We ran DFT (LDA) on Mo3W2(100) (#12) (12.9 Å thin film) (remark: doubtful: it includes the strain energy of another functional's geometry) and found that its surface energy is 3.4 J/m2.
We ran DFT (PBEsol) on the (11-20) surface of alpha-NiS (P63/mmc) (6.8 Å film) and found that its surface energy is 0.5 J/m2.
We ran DFT (PBE) on hcp palladium(10-10) (#194) (4.8 Å thin film) and found that its surface energy is 1.3 J/m2. When Pd (fcc, Fm-3m) is measured, the mean surface energy is 2.1 J/m².
We ran PET-MAD-S 1.6 (machine-learned potential) on AgBa2Sb(110) (#225) (5.9 Å thin film) and found that its surface energy is 0.5 J/m2.
We ran RPBE on beta-trisilicon tetranitride(0001) (5.8 Å thin film) (remark: doubtful: it includes the strain energy of another functional's geometry) and found that its surface energy is 2.5 J/m2. Measurements on Si3N4 (phase not stated) find a mean surface energy of 1.8 J/m² (clean powder).
When the (11-20) surface of HfTiCo2Sb2 (R3m) (8.4 Å film) is calculated with DFT (PBEsol), the surface energy is 2.0 J/m2.
We ran SCAN on Ge4Si3C(010) (#8) (9.4 Å thin film) (remark: doubtful: it includes the strain energy of another functional's geometry) and found that its surface energy is 1.0 J/m2.
We ran DFT (r2SCAN) on the (100) surface of YNi2B2C (I4/mmm) (3.5 Å film) (remark: doubtful: it includes the strain energy of another functional's geometry) and found that its surface energy is 2.3 J/m2.
We ran PET-OMat-S (machine-learned potential) on Ni3CoB2(110) (#42) (3.6 Å thin film) and found that its surface energy is 2.2 J/m2.
When the (100) surface of Ag2NiSn (P4/nmm) (6.3 Å film) is calculated with DFT (PBEsol), the surface energy is 1.1 J/m2.
We ran PET-OMAD-S (machine-learned potential) on MoW(010) (#65) (6.7 Å thin film) and found that its surface energy is 3.3 J/m2.
We ran DFT (r2SCAN) on the (110) surface of NiH (Fm-3m) (3.9 Å film) and found that its surface energy is 1.9 J/m2.
We ran DFT (LDA) on delta-Al3Ni2(10-10) (#164) (10.5 Å thin film) (remark: doubtful: it includes the strain energy of another functional's geometry) and found that its surface energy is 2.6 J/m2.
We ran DFT (PBEsol) on Al3B2P5(100) (#44) (7.2 Å thin film) (remark: doubtful: it includes the strain energy of another functional's geometry) and found that its surface energy is 1.0 J/m2.
When the (100) surface of Fe4Co (C2/m) (5.7 Å film) is calculated with DFT (PBEsol), the surface energy is 3.1 J/m2.
When the (0001) surface of MoRu3 (P63/mmc) (12.9 Å film) is calculated with DFT (PBEsol) (remark: doubtful: it includes the strain energy of another functional's geometry), the surface energy is 2.8 J/m2.